According to r2SCAN + one-dimensional multiphonon theory with HSE06 coupling, interstitial H next to interstitial O in bixbyite In2O3 (space group Ia-3) (net spin 1 μB at charge +2 and 0 μB at charge +1, in a metastable form at charge +1) (remark: the pair isn't bound at some charges; from an extrapolated curve; other routes probably dominate; such values missed their lab check badly, and real capture can be far faster) has a direct multiphonon capture cross-section at 300 K (electron capture at charge +2) of 1.5e-15 cm².
According to rev-vdW-DF2 on r2SCAN+rVV10 geometries, one Cr atom on free-standing pristine monolayer h-BN, at 2% biaxial tension (remark: the same calculation in r2SCAN+rVV10 missed its lab check) has a binding energy (at its deepest site, against the free atom, positive if bound) of 0.27 eV and an energy relative to the free atom (at the transition state for passing through) of 5.06 eV.
According to r2SCAN on HSE06 geometries, Te on Si's site next to a vacancy of Si in diamond cubic Si (space group Fd-3m) (charge 0, spin 1, about C3v symmetry, nucleus: Te with 3 Si at 2.60 Å, part of the defect, 3.53 Å from the atom with the most spin) (remark: the ground state is unsure) has a net spin on the atom (in its Voronoi cell) of 0.024 electrons.
At the B2GP-PLYP-D3(BJ)//ωB97X-D3(BJ) level, the gas-phase dissociative electron attachment e⁻ + Hf(NHtBu)(OMe)3 → Hf(NHtBu)(OMe)2 + OCH3⁻ (remark: not checked against measurements) shows a thermochemical threshold energy at 0 K of 3.71 eV.
According to transition-state theory on HSE06-D3(BJ)//r2SCAN+rVV10, the reaction H2 → H* + H* (dissociative adsorption) on adsorbate-free monoclinic WO3(001) (surface cell area 1.08 nm²) (remark: r2SCAN+rVV10 missed its lab check on barriers) has a log10 of the rate of crossing the barrier in s⁻¹ (from the gas at 1 Torr, per free site, 100 °C) of -10.8, a log10 of the rate of crossing the barrier in s⁻¹ (from the gas at 1 Torr, per free site, 200 °C) of -7.9, a log10 of the rate of crossing the barrier in s⁻¹ (from the gas at 1 Torr, per free site, 300 °C) of -6.0 and a log10 of the rate of crossing the barrier in s⁻¹ (from the gas at 1 Torr, per free site, 400 °C) of -4.7.
According to r2SCAN+rVV10 with HSE06 band edges, the point defect Rh_{Cd} in ordered Mg0.75Cd0.25Te (space group P-43m) (ordered alloy) (remark: spin-orbit coupling matters here, and is left out; less sure for a partly filled d or f shell; the host's gap may be too narrow) has a transition level above valence band (+1/0) of 0.54 eV, a transition level below conduction band (+1/0) of 2.21 eV, a transition level above valence band (0/-1) of 1.92 eV and a transition level below conduction band (0/-1) of 0.83 eV.
According to BEEF-vdW on rev-vdW-DF2 geometries, an ordered monolayer of the sulfonic acid C10H5F17O3S (R-SO3H → RSO3* + ½ H2, R = 1H,1H,2H,2H-perfluorodecyl) on bare Ru(0001) substrate (2.27 × 10¹⁴ molecules/cm², 1 per cell) (remark: this kind of calculation missed its lab check; such changes were mostly too negative) has a change in work function on coating of -0.64 eV.
At the ωB97M-V//ωB97X-D3(BJ) level, the reactant complex of the gas-phase protolysis Pt(CH3)2(cod) + H2O2 → Pt(CH3)(OOH)(cod) + CH4 (singlet; cod: 1,5-cyclooctadiene) (remark: not checked against measurements) shows an enthalpy at 298 K relative to the separated reactants of -31.0 kJ/mol.
According to ωB97M-V//ωB97X-D3(BJ), the gas-phase silylation Ni(dmap)2 + SiH2Cl2 → Ni(SiHCl2)(dmap) + Hdmap (Hdmap: 1-dimethylamino-2-propanol, dmap: 1-dimethylamino-2-propoxide) (remark: not checked against measurements; a ground state's spin is unsure) has a reaction enthalpy at 298 K of 121.6 kJ/mol, a Gibbs energy of reaction at 100 °C and 1 bar of 96.5 kJ/mol, a Gibbs energy of reaction at 200 °C and 1 bar of 90.5 kJ/mol, a Gibbs energy of reaction at 300 °C and 1 bar of 84.7 kJ/mol and a Gibbs energy of reaction at 400 °C and 1 bar of 79.1 kJ/mol.
At the binary-encounter-Bethe (BEB) theory on Hartree-Fock orbitals with an ωB97M-V threshold level, gaseous Mo(C2H4)(CO) (name: carbonyl(ethylene)molybdenum) (remark: not checked against measurements; a ground state's spin is unsure) shows an electron-impact ionization rate coefficient (Maxwellian electrons, kT = 2 eV) of 1.3e-15 m³/s.
At the optB88-vdW//rev-vdW-DF2 level, the reaction Cu(Me-amd)* → Cu(CH3NC(CH3)NCH2)* + H* on Al-terminated θ-CuAl2(001) precovered with 2.7 CH3CH(CH2)CH3 per nm² (1.46 nm² cell, Me-amd: N,N'-dimethylacetamidinate) (remark: the same calculation in rev-vdW-DF2 missed its lab check on clean surfaces' barriers; the surface itself rearranges; the layer rearranges into a higher form than its reference, and a lower one may exist; the search may have missed a lower arrangement of the layer) shows an activation barrier from the adsorbed reactant of 0.93 eV, an energy of the transition state relative to the gas-phase reactant of -3.67 eV and an energy of the transition state less that on the clean surface, both relative to the gas of 0.18 eV.
At the PBEsol on HSE06 geometries level, a Si_{Al}-Ti_{Al} pair in AlN (aluminium nitride) (charge +1, spin 1/2, about C1 symmetry, nucleus: Al with 4 N at 1.87 to 1.95 Å, 3.17 Å from the atom with the most spin) (remark: the sign means little, as η is near 1) shows a quadrupole coupling eQVzz/h of ²⁷Al of 3.94 MHz.
According to r2SCAN with semicore states, a Zn atom (bonded to 5 O at 1.94 to 2.23 Å) in amorphous In-Ga-Zn-O (In:Ga:Zn = 1:4:1) (defect-free, melt-quenched sample 6) (remark: such values missed their lab check; a learned potential made the glass) has a quadrupole coupling C_Q of ⁶⁷Zn of 13.4 MHz.
At the B3LYP-D4/C-PCM level, the intermediate on the aqueous pathway for Ge–Si bond cleavage by HF plus H3O⁺ in the GeH(OH)2–SiH3 cluster representing SiGe (3 further explicit waters, etchant at 1 mol/L, its parts already together, associative path; at this point: adduct) shows a Ge-Si distance (bond to the leaving group) of 2.389 Å, a Ge-F distance (new bond) of 1.836 Å and an angle between the new bond and the bond to the leaving group of 101 degrees.
At the LAK on r2SCAN geometries level, an O atom (bonded to 3 In and 1 Zn; 2.70 Å from the defect) at an O vacancy holding two H (charge 0; as two H on metals; the missing O was bonded to 3 In and 1 Zn; nearest metals Zn at 1.9 Å, In at 2.1 Å, In at 2.2 Å, In at 2.8 Å and In at 3.0 Å) in indium zinc oxide (amorphous, 1 In per 1 Zn) (remark: such values missed their lab check; a learned potential made the glass) shows a quadrupole coupling C_Q of ¹⁷O of -2.15 MHz.
At the DFT-HSE06 level, a Si_{Zr}-Si_{Zr} pair in monoclinic zirconium(IV) oxide (charge -1, spin 1/2, about C1 symmetry, nucleus: O with 1 Si at 1.81 Å and 3 Zr at 2.19 to 2.29 Å, 2.21 Å from the atom with the most spin) (remark: this charge is never the stable one) shows an isotropic ¹⁷O hyperfine coupling a of -3.88 MHz, an axial ¹⁷O hyperfine coupling b (A∥ = a + 2b) of -2.84 MHz, a quadrupole coupling eQVzz/h of ¹⁷O of -2.66 MHz, a field-gradient asymmetry η of 0.22, a net spin on the atom (in its Voronoi cell) of 0.061 electrons and a net p spin on the atom (in its PAW sphere) of 0.001 electrons.